| Formula | System | Theory | Remark | Result |
|---|---|---|---|---|
| chlorine-passivated (2×1) reconstruction of the germanium (001) surface, outside the reaction site | reaction SiHCl3(g) → SiCl3* + H* (dissociative adsorption) at the two atoms of one dimer (bare Ge and bare Ge), 2.56 nm² cell | r2SCAN+rVV10 | - | zero-point vibrational contribution to the activation energy out of the adsorbed precursor state -0.06 eV; zero-point energy correction to the transition-state energy relative to the separated reactants -0.04 eV; ZPE contribution to the adsorption energy of the precursor state before reaction 0.02 eV; change in the product's energy relative to the separated reactants on including ZPE 0.01 eV |
| silanol-terminated SiO$_2$(101) in the α-cristobalite structure, α$_{OH}$ = 4.9 OH/nm² (single silanols only) | reaction O-WCl4* + H2O + H2O → O-WCl3(OH)* + HCl + H2O (co-reactant's ligand exchange; following O-H* + WCl5 → O-WCl4* + HCl; the grafted W is bonded to one O and one OH of the surface), 1.63 nm² cell | r2SCAN+rVV10 | the saddle may be that of another motion | zero-point vibrational contribution to the activation energy out of the adsorbed precursor state -0.17 eV; zero-point energy correction to the transition-state energy relative to the separated reactants 0.03 eV |
| Si(100)-(2×1), with one Cl on each dimer atom | etch step (*O)2(*SiCl)SiCl + Cl(g) → (*O)(*SiCl)SiCl2 + *O• (Cl• breaking the Si-O back bond, from the Si side; O inserted in two of its back bonds), 1.18 nm² cell | r2SCAN+rVV10 | its electronic state is in doubt; other bonds change too; the saddle covers only a later part of the step | zero-point energy correction to the activation barrier, measured from the initial state of the path -0.02 eV |